DFT-HSE06 gives Ag2B2SSe3 (P1) (P1 order with 50% unlike pairs) an energy relative to the C2 order with 50% unlike pairs of 1.552 meV/atom.

DFT (LDA) predicts that Hg2Ge2PAs3 (P1) (remark: doubtful: it includes the strain energy of another functional's geometry) has an energy relative to the C2 order with 50% unlike pairs of 1.568 meV/atom.

DFT-PBEsol gives Cu₂B₂SSe₃ (P1, #1) (remark: doubtful: it relaxed to a cell whose proportions differ from the given one's by over 8%) an energy relative to the C2 order with 50% unlike pairs of 3.859 meV/atom and a hole mass (harmonic mean over directions) of 0.373 m_e.